DFT results

Formula	Functional	Remark	Result
TbZn(100)/CaS(100)	r²SCAN+rVV10 with HSE06 band edges	this method failed a lab check: a barrier's change between two metals on one substrate; 4f levels left out	Schottky barrier to the conduction band 0.266 eV; Schottky barrier to the valence band 3.13 eV
V<sub>2</sub>AlC(0001)/BAs(110)	r²SCAN+rVV10 with HSE06 band edges	this method failed a lab check: a barrier's change between two metals on one substrate	Schottky barrier to the conduction band 1.16 eV; Schottky barrier to the valence band 0.590 eV
Re(0001) coating on LaInO<sub>3</sub>(001)	r²SCAN+rVV10 with HSE06 band edges	-	Schottky barrier to the conduction band 1.30 eV
Ta(110) on MgAl2O4(001) (spinel structure)	r²SCAN+rVV10 with HSE06 band edges	-	Schottky barrier to the conduction band 2.93 eV